Simulation summary

Task: estimate the r²SCAN result for Nb3SiC (Cmcm).
Answer: bulk elastic modulus 231 GPa

Task: estimate the r²SCAN result for Rh$_{4}$MgCa (F$\bar{4}$3m).
Answer: bulk elastic modulus 150 GPa

Task: estimate the r²SCAN+rVV10 result for SnAs$_{4}$Se$_{7}$ (P$\bar{3}$m1).
Answer: bulk elastic modulus 41 GPa

Task: estimate the r²SCAN result for Al$_{7}$Mg$_{5}$O$_{16}$ (P2/m).
Answer: bulk elastic modulus 188 GPa

Task: estimate the r²SCAN result for ZrCuYS$_{4}$ (Imma).
Answer: bulk elastic modulus 75 GPa

Q: What does r²SCAN give for orthorhombic DyFe4Si2 (#58)?
A: The bulk elastic modulus is 137 GPa.

Task: estimate the r²SCAN result for AlCdCe$_{3}$S$_{7}$ (P6$_{3}$).
Answer: bulk elastic modulus 47 GPa

Q: What does r²SCAN give for AlMn$_{3}$ (I4/mmm)?
A: The bulk elastic modulus is 100 GPa.

Task: estimate the r²SCAN+U result for VRbP$_{2}$O$_{7}$ (P2$_{1}$/c).
Answer: bulk elastic modulus 61 GPa

Task: estimate the r²SCAN result for GaTa$_{6}$Sb (Pm$\bar{3}$).
Answer: bulk elastic modulus 195 GPa

Q: What does r²SCAN give for HoBa$_{2}$SbO$_{6}$ (Fm$\bar{3}$m)?
A: The bulk elastic modulus is 148 GPa.

Task: estimate the r²SCAN result for Y2ScZrN4 (P2/m).
Answer: bulk elastic modulus 203 GPa